Computed values

## Ni4CuAl3 (space group P4/mmm)
TM results
density of electronic states g(E) within roughly 0.2 eV on either side of the Fermi level: 0.471 states/eV per atom

## trigonal ZnSnSe (space group No. 156), at the lattice parameters of HgSnSe
AM05 results
density of electronic states g(E) within roughly 0.2 eV on either side of the Fermi level: 0.287 states/eV per atom
avg. Fermi velocity v<sub>F</sub>: 6.231 10⁵ m/s

## tetragonal La<sub>3</sub>Ga<sub>2</sub> (space group No. 139)
r2SCAN+SOC results
density of electronic states g(E) within roughly 0.2 eV on either side of the Fermi level: 1.082 states/eV per atom

## tetragonal ordered Ga<sub>0.6</sub>In<sub>0.4</sub>Bi (space group No. 119), ε<sub>biax</sub> = +2.4% in the (100) plane
HSE12 results
density of electronic states g(E) within roughly 0.2 eV on either side of the Fermi level: 0.039 states/eV per atom
strain-induced change in total energy: 10.02 meV atom⁻¹
mean in-plane stress σ<sub>∥</sub> (positive = tensile): 1.862 GPa

## cubic ZrPtPdZn (space group No. 216)
rMS-RPBEl results
density of electronic states g(E) within roughly 0.2 eV on either side of the Fermi level: 0.551 states/eV per atom
avg. Fermi velocity v<sub>F</sub>: 5.325 10⁵ m/s

## orthorhombic osmium diboride, ε<sub>biax</sub> = +1% in the (001) plane
AM05 results
density of electronic states g(E) within roughly 0.2 eV on either side of the Fermi level: 0.209 states/eV per atom
strain-induced change in total energy: 3.776 meV atom⁻¹
mean in-plane stress σ<sub>∥</sub> (positive = tensile): 6.724 GPa

## tetragonal W<sub>2</sub>Ru<sub>3</sub>Al (space group No. 123)
r²SCAN results
density of electronic states g(E) within roughly 0.2 eV on either side of the Fermi level: 0.766 states/eV per atom
direction-averaged ω<sub>p</sub>: 6.330 eV
basal-plane Drude plasma energy ħω_p: 7.095 eV
free-carrier plasma energy in the c direction: 4.418 eV
directionally averaged resistivity–mean free path product: 7.126 10⁻¹⁶ Ω m²
resistivity–mean free path product in the basal plane: 5.746 10⁻¹⁶ Ω m²

## tetragonal NbSiAs (space group No. 129), ε<sub>biax</sub> = -2% in the (110) plane
SG4 results
density of electronic states g(E) within roughly 0.2 eV on either side of the Fermi level: 0.190 states/eV per atom
strain-induced change in total energy: 18.37 meV atom⁻¹
mean in-plane stress σ<sub>∥</sub> (positive = tensile): -9.480 GPa

## cubic ordered Sc<sub>3</sub>Ta<sub>0.5</sub>Nb<sub>0.5</sub>O (space group No. 225)
HSE12s results
density of electronic states g(E) within roughly 0.2 eV on either side of the Fermi level: 1.028 states/eV per atom

## Zn2PtAg (space group P4/mmm)
r²SCAN results
density of electronic states g(E) within roughly 0.2 eV on either side of the Fermi level: 0.269 states/eV per atom
direction-averaged ω<sub>p</sub>: 8.052 eV
basal-plane Drude plasma energy ħω_p: 8.945 eV
free-carrier plasma energy in the c direction: 5.870 eV
directionally averaged resistivity–mean free path product: 9.140 10⁻¹⁶ Ω m²
resistivity–mean free path product in the basal plane: 7.410 10⁻¹⁶ Ω m²

## Sr2LaSi6 (space group P6/mmm)
AM05+SOC results
remark: doubtful
density of electronic states g(E) within roughly 0.2 eV on either side of the Fermi level: 0.580 states/eV per atom

## tetragonal ordered Sn<sub>0.5</sub>Si<sub>0.5</sub>As (space group No. 122)
HSE results
density of electronic states g(E) within roughly 0.2 eV on either side of the Fermi level: 0.034 states/eV per atom

## trigonal CaLaZn<sub>2</sub>As<sub>2</sub> (space group No. 164)
r²SCAN results
remark: doubtful: the average over energy may be far from the value at the Fermi level itself, and can even change the other way
density of electronic states g(E) within roughly 0.2 eV on either side of the Fermi level: 0.497 states/eV per atom

## tetragonal CaRhSiN (space group No. 129)
HISS+SOC results
density of electronic states g(E) within roughly 0.2 eV on either side of the Fermi level: 0.115 states/eV per atom

## tetragonal CdNbPt<sub>2</sub> (space group No. 123)
r²SCAN results
density of electronic states g(E) within roughly 0.2 eV on either side of the Fermi level: 0.384 states/eV per atom

## SrTiPt2Ga (space group I-4m2), -1.5% biaxial strain in the (001) plane
r2SCAN-L results
density of electronic states g(E) within roughly 0.2 eV on either side of the Fermi level: 0.992 states/eV per atom
strain-induced change in total energy: 3.940 meV atom⁻¹
mean in-plane stress σ<sub>∥</sub> (positive = tensile): -1.768 GPa

## CsCl-type CoSi (space group Pm-3m), -1.5% biaxial strain in the (001) plane
LDA results
density of electronic states g(E) within roughly 0.2 eV on either side of the Fermi level: 0.934 states/eV per atom
avg. Fermi velocity v<sub>F</sub>: 2.759 10⁵ m/s
spin polarization near E<sub>F</sub>: -28.86 %
maximum site-projected spin moment: 0.256 μ_B

## tetragonal HfTiSn (space group No. 107)
optB88-vdW results
density of electronic states g(E) within roughly 0.2 eV on either side of the Fermi level: 0.918 states/eV per atom
avg. Fermi velocity v<sub>F</sub>: 2.192 10⁵ m/s

## orthorhombic Ti<sub>2</sub>CN (space group No. 36)
GGA-PBEsol results
remark: doubtful: the average over energy may be far from the value at the Fermi level itself, and can even change the other way
density of electronic states g(E) within roughly 0.2 eV on either side of the Fermi level: 0.720 states/eV per atom

## tetragonal BaNi<sub>2</sub>Ga<sub>2</sub> (space group No. 139)
HSEsol results
density of electronic states g(E) within roughly 0.2 eV on either side of the Fermi level: 0.481 states/eV per atom

## orthorhombic Ti<sub>3</sub>Ru (space group No. 71), at the lattice parameters of Zr<sub>3</sub>Ru
WC results
density of electronic states g(E) within roughly 0.2 eV on either side of the Fermi level: 1.358 states/eV per atom
avg. Fermi velocity v<sub>F</sub>: 1.843 10⁵ m/s

## tetragonal Hf<sub>4</sub>CN (space group No. 119)
WC results
density of electronic states g(E) within roughly 0.2 eV on either side of the Fermi level: 0.397 states/eV per atom

## tetragonal Au<sub>2</sub>Cu<sub>3</sub> (space group No. 139), at 6 GPa
WC results
density of electronic states g(E) within roughly 0.2 eV on either side of the Fermi level: 0.288 states/eV per atom

## gamma-TiCu (space group P4/nmm), +1.2% biaxial strain in the (100) plane
r2SCAN+D3(BJ)-ATM results
density of electronic states g(E) within roughly 0.2 eV on either side of the Fermi level: 0.584 states/eV per atom
avg. Fermi velocity v<sub>F</sub>: 3.957 10⁵ m/s
strain-induced change in total energy: 2.389 meV atom⁻¹
mean in-plane stress σ<sub>∥</sub> (positive = tensile): 2.106 GPa

## tetragonal BaPdGe<sub>3</sub> (space group No. 107)
GGA-PBEsol results
density of electronic states g(E) within roughly 0.2 eV on either side of the Fermi level: 0.382 states/eV per atom

## trigonal Ti<sub>3</sub>S<sub>4</sub>Se<sub>2</sub> (space group No. 156)
LDA results
density of electronic states g(E) within roughly 0.2 eV on either side of the Fermi level: 0.247 states/eV per atom

## trigonal Co<sub>2</sub>Sn<sub>3</sub> (space group No. 164)
r²SCAN results
density of electronic states g(E) within roughly 0.2 eV on either side of the Fermi level: 0.447 states/eV per atom

## tetragonal Fe<sub>2</sub>CoGe (space group No. 123), ε<sub>biax</sub> = +0.5% in the (100) plane
GGA-PBEsol results
density of electronic states g(E) within roughly 0.2 eV on either side of the Fermi level: 0.866 states/eV per atom
avg. Fermi velocity v<sub>F</sub>: 1.886 10⁵ m/s
spin polarization near E<sub>F</sub>: -58.88 %
maximum site-projected spin moment: 2.276 μ_B
strain-induced change in total energy: 0.128 meV atom⁻¹
mean in-plane stress σ<sub>∥</sub> (positive = tensile): 0.447 GPa

## YLuZr (space group P3m1)
GGA-PBEsol results
density of electronic states g(E) within roughly 0.2 eV on either side of the Fermi level: 1.308 states/eV per atom
avg. Fermi velocity v<sub>F</sub>: 2.742 10⁵ m/s
G<sub>VRH</sub>: 28.65 GPa
isotropic Young's modulus in the Voigt–Reuss–Hill (VRH) scheme: 73.39 GPa
stiffness matrix element C11: 103.2 GPa
stiffness matrix element C12: 41.55 GPa

## hexagonal ScPtZn (space group No. 189)
BEEF-vdW results
density of electronic states g(E) within roughly 0.2 eV on either side of the Fermi level: 0.801 states/eV per atom

## CoNi2Ga (space group P4/mmm)
r2SCAN+rVV10 results
density of electronic states g(E) within roughly 0.2 eV on either side of the Fermi level: 0.578 states/eV per atom
avg. Fermi velocity v<sub>F</sub>: 2.873 10⁵ m/s
spin polarization near E<sub>F</sub>: -62.89 %
maximum site-projected spin moment: 1.783 μ_B

## trigonal Ge<sub>3</sub>C (space group No. 156), ε<sub>biax</sub> = -2.4% in the (10-10) plane
r2SCAN+rVV10 results
density of electronic states g(E) within roughly 0.2 eV on either side of the Fermi level: 0.158 states/eV per atom
avg. Fermi velocity v<sub>F</sub>: 4.186 10⁵ m/s
strain-induced change in total energy: 15.04 meV atom⁻¹
mean in-plane stress σ<sub>∥</sub> (positive = tensile): -5.934 GPa